First-principles data

- C₈H₈ClNO₆ in P1̄, under an applied pressure of 6 GPa: HSE06+D3 calculated energy gap 3.16 eV
- Y₃Ni₄Zn₂ in C2/m, lattice fixed to that of Sc₃Ni₄Zn₂: hybrid DFT (HSE06) calculated energy gap 0.00 eV